DFT results

According to r²SCAN, a free-standing 2D crystal of NbSn₂S₆ (P3̄1m) (3-layer slab) (remark: doubtful: the cells may differ in a second way, such as a distortion that only some of them made, so their differences needn't come from the stated change) has a work function Φ of 6.06 eV.

According to HSE06, a slab model of the (101̄0) surface of La₃CoAl₃Si₂ (thickness ≈ 12 Å, indices referred to the ordered cell, Y substituted for the outermost La) has a work function Φ of 3.29 eV.

According to HSE06, the (110) facet of Ag₄CuIn (P4/mmm) (6.3 Å thick) has a work function Φ of 4.16 eV.

At the BEEF-vdW level, the (0001) facet of TaRh₃ (P6₃/mmc) (19.9 Å thick) shows a work function Φ of 5.13 eV.

At the r²SCAN level, the (010) facet of Y₂PdCuAl₄ (Amm2) (6.4 Å thick) shows a work function Φ of 4.03 eV.

According to r²SCAN, the (010) facet of MoRuGe₄ (P2₁/m) (5.2 Å thick) has a work function Φ of 4.61 eV.

According to HSE06, the (112̄0) facet of Co₃NiCu₂ (P6̄m2) (3.7 Å thick) (remark: doubtful: the run may have ended in a false, metastable or unconverged electronic or spin state) has a work function Φ of 4.13 eV.

According to TM, the (010) facet of Ba₆PN₂ (C2/m) (6.2 Å thick) has a work function Φ of 2.38 eV.

At the r²SCAN+D3(BJ) level, the (100) facet of Cd₄HgO₅ (C2/m) (19.3 Å thick) (remark: doubtful) shows a work function Φ of 4.79 eV.

At the HSE06 level, the (001) surface of Co2Pt2Ni5 (C2/m) (10.8 Å film) shows a work function Φ of 4.63 eV.

At the optB88-vdW level, the (010) surface of Hf3Zr6N (Cmc21) (8.4 Å film) shows a work function Φ of 3.82 eV.

At the HSE06 level, the (001) facet of Ba₃Pd₄Zn₄ (I4̄3m) (7.9 Å thick) shows a work function Φ of 3.57 eV.

At the optB88-vdW level, the (110) facet of ZrAg₅ (C2/m) (11.0 Å thick) shows a work function Φ of 4.14 eV.

According to LDA, the (110) facet of Zr₃Ti₂N₅ (I4/mmm) (8.9 Å thick) has a work function Φ of 2.70 eV.

At the r²SCAN level, the (0001) surface of Ca3Sn (P63/mmc) (5.6 Å film) shows a work function Φ of 3.12 eV.

According to AM05, the (110) facet of ScAgCuIn (F4̄3m) (9.2 Å thick) has a work function Φ of 3.77 eV.